* a-InGaZnO4, In atom (neighbours O at 2.07, 2.12, 2.13, 2.16 and 2.18 Å; nearest metal Zn at 3.19 Å; 4.91 Å from the defect) at an O vacancy holding one H (charge 0; as H on metal; the missing O was bonded to 2 In and 1 Zn; nearest metals In at 2.0 Å, In at 2.0 Å, Zn at 2.2 Å, Ga at 2.9 Å and Ga at 3.0 Å): r2SCAN (remark: a learned potential made the glass; it may ionize in a larger cell; this form is never the stable one in HSE06) integrated s spin density within the atom's PAW sphere 0.002 electrons, p-projected spin density integrated over the atomic PAW sphere 0.001 electrons, d-orbital spin population in the atom's PAW sphere 0.000 electrons